Computed values

| compound | symmetry | case | theory | mean outward NN displacement Δr around the defect [Å] | displacement d_max of the most displaced host atom [Å] |
|---|---|---|---|---|---|
| Mo6Ti | P-1, No. 2 | neutral molybdenum vacancy (V_Mo) (next to 8 Mo), simulation box of 28 atoms | r²SCAN | -0.022 | 0.045 |
| Cu3P | P-3c1, No. 165 | neutral copper vacancy (V_Cu) (next to 9 Cu and 3 P), simulation box of 24 atoms | GGA-PBE | -0.085 | 0.455 |
| Ge2SiN4 | Cc | neutral Ge-on-Si antisite, 28-atom cell | GGA-PBE | 0.100 | 0.106 |
| InGa2Sb3 | Cm | neutral Ga-on-Sb antisite (next to 2 Ga and 2 In), 30-atom cell | GGA-PBE | -0.161 | 0.249 |
| Ca3PI3 | Pm-3m, No. 221 | neutral iodine-on-phosphorus antisite defect (I_P), simulation box of 28 atoms | GGA-PBE | 0.372 | 0.372 |
| Sn3Si5 | Amm2 | neutral Si vacancy (site 1 of 4), 32-atom cell | GGA-PBEsol | -0.350 | 0.549 |
| Ta2Mo2CN3 | P3m1, No. 156 | neutral nitrogen vacancy (V_N) (site 2 of 3), simulation box of 32 atoms | GGA-PBE | 0.044 | 0.083 |
| Cu2Ni | I4/mmm, No. 139 | neutral nickel-on-copper antisite defect (Ni_Cu), simulation box of 27 atoms | GGA-PBE | -0.009 | 0.012 |
| Al6NbTa | C2/m, No. 12 | neutral aluminum vacancy (V_Al) (next to 8 Al, 3 Nb and 1 Ta), simulation box of 24 atoms | GGA-PBE | -0.054 | 0.132 |
| Al3AsSb2 | Cm, No. 8 | neutral aluminum vacancy (V_Al) (next to 1 As and 3 Sb), simulation box of 30 atoms | r²SCAN | -0.200 | 0.326 |
| YNbMo4 | F-43m | neutral Y-on-Nb antisite, 24-atom cell | GGA-PBEsol | 0.034 | 0.046 |
| Cd4SSeTe2 | Pm, No. 6 | neutral tellurium vacancy (V_Te) (site 1 of 2), simulation box of 32 atoms | GGA-PBEsol | -0.326 | 0.818 |